Computed values

brannerite-type MgV2O6 (space group C2/m), (20-1) surface; r2SCAN+rVV10; surface energy γ 1.07 J/m2